Calculations on dissociative electron ionisation of an isolated Zr(O)H2 molecule giving neutral ZrH2, O⁺ and 2 outgoing electrons with B2GP-PLYP-D3(BJ)//ωB97X-D3(BJ) (remark: not checked against measurements) yield a thermochemical threshold energy at 0 K of 21.69 eV. Calculations on a two-atom system of uncharged Mg and Cu in free space (lowest potential curve found, separated-atom asymptote set to zero) with scalar-relativistic CCSD(T) (remark: not checked against measurements) yield an interaction energy (1 Å apart) of 53.83 eV, an interaction energy (1.1 Å apart) of 33.55 eV, an interaction energy (1.2 Å apart) of 21.45 eV, an interaction energy (1.3 Å apart) of 13.99 eV, an interaction energy (1.4 Å apart) of 9.201 eV and an interaction energy (1.5 Å apart) of 6.003 eV.